When Sn5Ge10C (P3m1) is calculated with AM05 (remark: doubtful: it includes the strain energy of another functional's geometry), the formation energy per atom is 0.29 eV per atom.

We ran HSE06 on tetragonal La$_4$BiS$_7$ (P$\bar{4}$m2) (at 3 GPa) and found that its cell volume per atom is 23.0 Å3/atom.

We ran HSE06 on tetragonal MgIn$_2$SiN$_4$ (I$\bar{4}$2m) (+0.8% biaxial strain in the (001) plane) and found that its theoretical E$_{gap}$ is 2.45 eV.

We ran OFR2 on Fe7Pt (Pmmm) and found that its magnetic moment per atom is 2.39 μB/atom.

We ran PBEsol+SOC on CrMg2AuN (P4/mmm) (remark: not the ground state) and found that its theoretical E$_{gap}$ is 0.00 eV.

We ran HSE12s on hcp Li (P6$_3$/mmc) and found that its theoretical E$_{gap}$ is 0.00 eV. When Li (bcc, Im-3m) is measured, the band gap is 0 eV (a metal, no gap).

We ran r2SCAN+D3(BJ) on HfTaSnTe6 (P3m1) (+2% uniaxial strain along [11-20]) and found that its D(E) averaged from about 0.2 eV below to about 0.2 eV above E$_F$ is 0.423 states/eV per atom, its strain energy E$_s$ is 2.503 meV atom⁻¹ and its tension-positive uniaxial stress is 1.319 GPa.

When monoclinic W$_3$Se$_3$S$_2$Te (Cm) (+6.75% shear strain between [100] and [010]) is calculated with r2SCAN+D3(BJ), the electron effective mass m* is 0.64 m0.

When tetragonal Cd$_6$LaSc (P4/mmm) (+1.6% biaxial strain in the (001) plane, other dimensions held) is calculated with PBEsol, the D(E) averaged from about 0.2 eV below to about 0.2 eV above E$_F$ is 0.414 states/eV per atom, the strain energy E$_s$ is 4.057 meV atom⁻¹ and the average in-plane stress (tensile positive) is 2.073 GPa.

When Ti3Mo5 (Imm2) is calculated with BEEF-vdW, the theoretical E$_{gap}$ is 0.00 eV.

When monoclinic W$_2$Mo$_2$Se$_3$Te$_5$ (Cm) (at 8 GPa) is calculated with mTASK, the directional harmonic mean hole mass ⟨1/m$_h$*⟩⁻¹ is 0.916 m0.

When tetragonal Ru$_4$CuAl$_5$ (P4/mmm) is calculated with rSCAN, the D(E) averaged from about 0.2 eV below to about 0.2 eV above E$_F$ is 0.576 states/eV per atom.

We ran r2SCAN on monoclinic BeCuGaSe$_3$ (Cm) (Cm order with 57% unlike pairs) and found that its energy relative to the Cm ordering with 71% unlike pairs is 33.91 meV atom⁻¹.

When trigonal Nb$_2$TiTaC$_4$ (P3m1) is calculated with HSE06, the formation energy per atom is -0.24 eV per atom.

We ran r2SCAN on tetragonal La$_2$Ru$_3$CoPb$_4$ (P$\bar{4}$m2) and found that its elastic constant C$_{33}$ is 139.7 GPa, its elastic constant C$_{44}$ is 20.93 GPa, its Poisson's ratio from the Hill-averaged bulk and shear moduli is 0.375, its polycrystalline P-wave velocity is 3.454 km/s, its transverse acoustic velocity v$_T$ in polycrystalline form is 1.545 km/s and its Debye characteristic temperature from elastic data is 181.7 K.

When orthorhombic Ni$_3$Cu$_2$Ga (Cmmm) (+1% uniaxial strain along [001]) is calculated with MACE-MPA-0 (machine-learned potential), the cell volume per atom is 11.7 Å3/atom.

When hexagonal SrV$_2$Al$_9$ (P6/mmm) is calculated with BEEF-vdW, the D(E) averaged from about 0.4 eV below to about 0.4 eV above E$_F$ is 0.527 states/eV per atom.

When VCo4Ga3 (Cmcm) (at 10 GPa) is calculated with PBEsol, the unit-cell parameter a is 5.548 angstrom, the b lattice parameter is 11.29 angstrom, the lattice constant c is 5.617 angstrom, the ρ is 9.364 g/cm3, the nearest-neighbor distance averaged over all atoms is 2.410 angstrom and the shortest center-to-vertex distance in the V coordination polyhedron is 2.404 angstrom.

We ran PET-OMat-S (machine-learned potential) on hexagonal Ti$_3$Co$_2$Al$_3$ (P$\bar{6}$2m) and found that its elastic constant C$_{44}$ is 72.84 GPa, its Poisson's ratio from the Hill-averaged bulk and shear moduli is 0.277, its polycrystalline P-wave velocity is 6.719 km/s, its transverse acoustic velocity v$_T$ in polycrystalline form is 3.730 km/s and its Debye characteristic temperature from elastic data is 505.0 K.

When cubic NaBaZnSb (F$\bar{4}$3m) (on the lattice of NaBaHgSb) is calculated with r2SCAN, the isotropic shear modulus μ (Hill approximation) is 9.25 GPa, the VRH Young's modulus is 24.43 GPa, the elastic constant C$_{11}$ is 41.21 GPa, the elastic constant C$_{12}$ is 13.35 GPa and the elastic constant C$_{44}$ is 6.99 GPa.

When tetragonal LaGa$_6$Al (P4/mmm) (+1% uniaxial strain along [110]) is calculated with r2SCAN, the unit-cell parameter a is 4.662 angstrom, the lattice constant c is 7.324 angstrom, the ρ is 6.095 g/cm3, the nearest-neighbor distance averaged over all atoms is 2.652 angstrom, the shortest center-to-vertex distance in the Al coordination polyhedron is 2.666 angstrom and the maximum first-shell Al–neighbour separation r$_{max}$ is 2.666 angstrom.

We ran PBEsol on tetragonal Sc$_4$ZrFe$_5$ (P4/mmm) and found that its bulk modulus B is 126 GPa.

We ran HSE06 on orthorhombic Y$_4$S$_3$O$_4$ (Amm2) (at 1.5 GPa) and found that its theoretical E$_{gap}$ is 3.25 eV.

We ran r2SCAN on In4Al3P6Sb (R3m) and found that its cell volume per atom is 24.7 Å3/atom.